Crystal	Symmetry	Theory	Bandgap (r2SCAN, SOC included) [eV]
SrCaS2	R-3m	r²SCAN with spin–orbit coupling	2.78
CsSnPS4	Pnma	r²SCAN with spin–orbit coupling	2.12
YIn2GaBr6	R3	r²SCAN with spin–orbit coupling	3.05
Na6H5Cl	C2/m	r²SCAN with spin–orbit coupling	4.67
MgBeTe2	P-4m2	r²SCAN with spin–orbit coupling	2.34
Hf15SiO32	P1	r²SCAN with spin–orbit coupling	4.69
C7H11NO4	P21	r²SCAN with spin–orbit coupling	5.10
La4Zn3O9	Pnma	r²SCAN with spin–orbit coupling	2.27